Simulation summary

hexagonal antiperovskite Ba3SbN, temperature: 300 by Boltzmann equation in r2SCAN+rVV10 → mean κ_lat at T = 300 K obtained by solving the phonon Boltzmann equation with r2SCAN force constants 1.45 W/(m·K), minimum over directions of the lattice thermal conductivity κl at 300 K from r2SCAN Boltzmann transport 0.87 W/(m·K), κL,max/κL,min at 300 K (r2SCAN, BTE) 3.03, average phonon broadening relative to mode frequency at 300 K from the BTE with the r2SCAN functional 4.62 %, relative coherence contribution to the lattice thermal conductivity at 300 K (BTE, r2SCAN) 9.16 %
LaCuO2 in P63/mmc, temperature: 300 by Boltzmann equation in r2SCAN → mean κ_lat at T = 300 K obtained by solving the phonon Boltzmann equation with r2SCAN force constants 13.85 W/(m·K), minimum over directions of the lattice thermal conductivity κl at 300 K from r2SCAN Boltzmann transport 12.71 W/(m·K), κL,max/κL,min at 300 K (r2SCAN, BTE) 1.27, average phonon broadening relative to mode frequency at 300 K from the BTE with the r2SCAN functional 2.49 %, relative coherence contribution to the lattice thermal conductivity at 300 K (BTE, r2SCAN) 0.97 %